DFT results

| Compound | Space group | Case | Method | Median free path (heat carriers) [nm] | Median speed (heat carriers) [km/s] | Median lifetime (heat carriers) [ps] |
|---|---|---|---|---|---|---|
| CoMn2SiO4 | Cm | at 300 K | r2SCAN+U | 17 | 2.8 | 5.6 |
| GdNiBi | F-43m | at 300 K | r²SCAN | 25 | 2.0 | 13 |
| BiSbTe₃ | R3m | for T = 600 K | r2SCAN+rVV10 | 10 | 1.3 | 8.1 |
| La₂Te₄SeS | Amm2 | for T = 600 K | r2SCAN+rVV10 | 5.5 | 1.9 | 2.6 |
| Ca₂YW₂O₈(AsO₄) | I4₁/a | for T = 600 K | r²SCAN | 4.5 | 2.3 | 1.8 |
| eveite Mn₂(AsO₄)(OH) | - | for T = 300 K | r2SCAN+U | 21 | 2.5 | 7.4 |
| RbAuCl₄ | C2/c | for T = 300 K | r2SCAN+rVV10 | 4.7 | 1.2 | 3.5 |
| AgAlSiTe₄ | I4̄ | for T = 300 K | r2SCAN+rVV10 | 78 | 1.7 | 39 |
| MoRu₃ | P6̄m2 | for T = 300 K | r²SCAN | 26 | 2.1 | 12 |
| YPaS4 | C2/m | at 600 K | r2SCAN+rVV10 | 26 | 2.7 | 10 |
| LiCaBi | Pnma | for T = 300 K | r2SCAN+rVV10 | 48 | 1.8 | 25 |
| CuAlP2S6 | R3 | at 600 K | r2SCAN+rVV10 | 30 | 3.6 | 8.5 |
| Ca2NbO3N | Cmc21 | at 600 K | r²SCAN | 18 | 3.5 | 4.9 |
| SnMoO₂ | P2/c | for T = 600 K | r2SCAN+U+rVV10 | 5.9 | 2.4 | 2.1 |
| Ba₂GaSnP | P2₁/m | for T = 600 K | r2SCAN+rVV10 | 12 | 1.7 | 7.1 |
| BaZn(SeO₄)₂ | R3̄ | for T = 600 K | r²SCAN | 4.6 | 2.1 | 1.8 |
| In₂Ga₃As₃S₃ | Pmm2 | for T = 600 K | r2SCAN+rVV10 | 14 | 1.9 | 9.0 |
| CuGeF₆ | P1̄ | for T = 300 K | r²SCAN | 14 | 2.5 | 5.1 |
| NiTiO₃ | R3c | for T = 300 K | r2SCAN+U | 43 | 3.9 | 9.5 |
| Pb2CdO2Cl2 | C2/m | at 300 K | r2SCAN+rVV10 | 20 | 1.5 | 12 |
| RhSbS₄ | C2/m | for T = 600 K | r2SCAN+rVV10 | 49 | 3.5 | 12 |
| In₅As₃Se₃ | Pmm2 | for T = 300 K | r2SCAN+rVV10 | 28 | 1.5 | 23 |
| Dy₂S₃ | Pnma | for T = 600 K | r²SCAN | 9.6 | 2.2 | 3.9 |
| MgBeSn₂P₄ | I4̄ | for T = 600 K | r²SCAN | 110 | 2.7 | 36 |